According to DFT (PBE), PbGe (I4̄m2, #119) (keeping the PbSi lattice) has a nearest-neighbor distance averaged over all atoms of 2.907 Å and a mean bond length between the Ge site and its 6 nearest neighbours of 2.987 Å.
According to DFT (PBEsol), ReRu (P3m1, #156) (+3% (0001) biaxial strain, out-of-plane dimension fixed) has a nearest-neighbor distance averaged over all atoms of 2.686 Å, a min. Re–1NN distance of 2.659 Å and a maximum distance from Re to its first-shell neighbors of 2.807 Å.